Simulation summary

Q: What does r²SCAN+rVV10 give for a neutral K vacancy (next to 1 Cl and 5 H) in K4H3Cl [Cmmm] (48-atom cell, from the pure elements)?
A: The defect formation energy is 3.6 eV.

Task: estimate the HISS+SOC result for HfZr3V4C6N2 [Pm].
Answer: calculated band gap 0.0 eV

Task: estimate the DFT-r2SCAN result for K substituting for La in LaAuSi [P-6m2] (1 in 8).
Answer: lattice constant a 4.319 Å, lattice constant c 4.380 Å, mean distance from the doped site to its 12 nearest neighbours 3.358 Å and change in volume per atom 0.849 %

Task: estimate the DFT-PBEsol result for Ga on the B site (site 1 of 3) in barium yttrium boride BaYB$_{12}$ [P4/mmm, no. 123] (sublattice concentration 1/24).
Answer: density of states within about 0.4 eV of the Fermi level 0.076 states/eV per atom

Task: estimate the DFT (LDA) result for the (010) surface of PbCd2ZnSe4 [Cm] (8.5 Å film) (remark: doubtful: it includes the strain energy of another functional's geometry).
Answer: surface energy 0.3 J/m2

Task: estimate the DFT-HSE06 result for the (100) facet of barium thorium sulfide Ba$_{2}$ThS$_{6}$ [P4$_{2}$/nmc, no. 137] (thickness t = 8.2 Å).
Answer: ionization energy 4.8 eV

Q: What does DFT (LDA) give for a neutral native C interstitial in yttrium carbide Y$_{5}$C [R$\bar{3}$m, no. 166] (in the yttrium-rich limit, using a cell of 24 atoms) (remark: doubtful: it includes the strain energy of another functional's geometry)?
A: The defect formation energy is 0.1 eV.

Task: estimate the r²SCAN+D3(BJ) result for neutral S on the Au site (site 1 of 2) in thallium gold sulfide Tl$_{2}$Au$_{4}$S$_{3}$ [Pmmn, no. 59] (36-atom supercell).
Answer: net spin moment of the cell 1 μB and largest spin moment on one atom 0.248 μB

Task: estimate the DFT-PBEsol result for the (101) facet of Nb-Au compound NbAu$_{4}$ [I4/mmm, no. 139] (thickness t = 8.6 Å).
Answer: surface energy 1.6 J/m2

Task: estimate the DFT-HSE06 result for the (11-20) surface of AgCu2 [P3112] (8.4 Å film) (remark: doubtful: it includes the strain energy of another functional's geometry).
Answer: surface energy 1.2 J/m2

Task: estimate the Stillinger-Weber (force field) result for Hg$_{3}$TeSe$_{2}$ [Cmc2$_{1}$, no. 36].
Answer: volume 30 Å³/atom

Task: estimate the vdW-DF2 result for Ru on the Li site in LiNbO3-type lithium metatantalate (sublattice concentration 1/8) (remark: doubtful).
Answer: net spin moment of the cell 0.391 μB and largest spin moment on one atom 0.125 μB

When undoped Cu2CdSiS4 (orthorhombic, Pmn21) is measured, the band gap is 2.45 eV.
Task: estimate the optB88-vdW result for Ge on the Cd site in Cu$_{2}$CdSiS$_{4}$ [Pmn2$_{1}$, no. 31] (sublattice concentration 1/4).
Answer: calculated widest gap near the Fermi level 1.311 eV and calculated gap between filled and empty levels 1.311 eV

Q: What does EV93 give for the (100) facet of Pt-Au compound PtAu [Cmmm, no. 65] (thickness t = 5.6 Å) (remark: doubtful)?
A: The density of states within about 0.2 eV of the Fermi level is 0.722 states/eV per atom.

Q: What does DFT-PBEsol give for the (11-20) surface of Ta4C2N [R-3m] (7.8 Å film)?
A: The density of states within about 0.2 eV of the Fermi level is 0.601 states/eV per atom.

Q: What does HSE12 give for the Sr-Pt-Sn compound Sr$_{2}$Pt$_{2}$Sn [P$\bar{1}$, no. 2]?
A: The density of states within about 0.4 eV of the Fermi level is 0.382 states/eV per atom.